silicon, point defect O_i, charge 0, C2 symmetry | r2SCAN meta-GGA | mean distance from O to 2 Si neighbours (for the defect's O, 64-site cell, one k-point) 1.615 Å | net spin moment 0 μB
β-silicon nitride, O_N–P_Si center, charge -2, C1 symmetry | PBEsol at r2SCAN's lattice | mean distance from O to 2 Si neighbours (for the defect's O) 1.639 Å